Calculated properties

| compound | case | method | remark | transition level above valence band of amorphous InGaZnO4 (+1/0) [eV] |
|---|---|---|---|---|
| near-interface C_O in an a-SiO2/a-InGaZnO4 stack | 1.7 Å into the a-InGaZnO4 from interface 1 | r2SCAN meta-GGA | one site in one model; one charge is only metastable; includes a wider rearrangement of the stack; the same calculation in HSE06 missed its lab check | 2.52 |